With r2SCAN, we obtain for antiperovskite Co3InN an average Bader charge of Co of 0.31 e, an average Bader charge of In of 0.45 e and an average Bader charge of N of -1.37 e.
With r2SCAN, we obtain for NiSbP [P213] an average Bader charge of Ni of -0.04 e, an average Bader charge of Sb of 0.52 e and an average Bader charge of P of -0.47 e.
Calculations on V6CrGe [Amm2] with r2SCAN yield an average Bader charge of V of 0.30 e, an average Bader charge of Cr of -0.46 e and an average Bader charge of Ge of -1.32 e.
With r2SCAN+rVV10, we obtain for C22H14Br2N2 [Pnc2] an average Bader charge of C of 0.08 e, an average Bader charge of H of 0.07 e, an average Bader charge of N of -1.28 e and an average Bader charge of Br of -0.06 e.
With r2SCAN, we obtain for Zr4SiN2 [Cmcm] an average Bader charge of Zr of 1.46 e, an average Bader charge of Si of -1.94 e and an average Bader charge of N of -1.95 e.
With r2SCAN, we obtain for Ta5Nb4Pd2 [C2/m] an average Bader charge of Ta of 0.23 e, an average Bader charge of Nb of 0.35 e and an average Bader charge of Pd of -1.27 e.
With r2SCAN, we obtain for La2Ni3IrSi4 [P-4m2] an average Bader charge of La of 1.53 e, an average Bader charge of Ni of -0.60 e, an average Bader charge of Ir of -1.76 e and an average Bader charge of Si of 0.12 e.
With r2SCAN+U, we obtain for Sr6CoRu2O12 [C2/m] an average Bader charge of Sr of 1.60 e, an average Bader charge of Co of 1.45 e, an average Bader charge of Ru of 2.06 e and an average Bader charge of O of -1.26 e.
With r2SCAN, we obtain for Eu2SiO4(CO3) [P-1] an average Bader charge of Eu of 2.19 e, an average Bader charge of Si of 3.30 e, an average Bader charge of C of 2.40 e and an average Bader charge of O of -1.44 e.
With r2SCAN, we obtain for Zn5Ga2Al12 [Immm] an average Bader charge of Zn of -0.48 e, an average Bader charge of Ga of -0.85 e and an average Bader charge of Al of 0.34 e.
With r2SCAN, we obtain for YZrFe4 [F-43m] an average Bader charge of Y of 1.43 e, an average Bader charge of Zr of 1.21 e and an average Bader charge of Fe of -0.66 e.
Calculations on LuSeI [Pmmn] with r2SCAN+rVV10 yield an average Bader charge of Lu of 1.92 e, an average Bader charge of Se of -1.28 e and an average Bader charge of I of -0.64 e.